DFT results

formula  case  theory  remark  top filled electronic level, measured from the vacuum level on the side where the atom sits [eV]  LUMO level, with the atom-side vacuum level as zero [eV]
one Cs atom on suspended single-layer 1H-MoTe2 with two vertically aligned Te vacancies, one per face  adatom at its adsorption site, supercell with 61 sheet atoms  r²SCAN+rVV10  -  -3.91  -3.32
Pb/1T-HfSe2 monolayer with one upper-face Se monovacancy (one Pb atom, no substrate)  adsorption from the upper side, 47 sheet atoms per supercell  r²SCAN+rVV10  the spin state depends on the k-mesh  -4.85  -4.76
single Zr atom on freestanding monolayer 1H-WS2 with an O_S substitutional defect in the upper face  adsorption from the upper side, 81 sheet atoms per supercell  r²SCAN+rVV10  -  -4.13  -3.69
one Y atom on free-standing monolayer 1T-PtSe2 with two Se vacancies, one in each face and as close as they can be  where it lands, in a periodic sheet of 46 atoms  r²SCAN+rVV10  -  -4.96  -4.54